Computed values

C14H12O8S4 (P-1), uniaxial strain ε = -0.5% along [001] | HSE06+D3(BJ) | computed E_gap 1.61 eV
Na2BrI (P4/mmm) | PBEsol+D3 | computed E_gap 4.05 eV
C2H7NS (Cc), P = 3 GPa | HSE06+D3 | computed E_gap 5.13 eV
PbSiGe2 (Amm2), uniaxial strain ε = +0.8% along [100] | HSE06 | computed E_gap 0.00 eV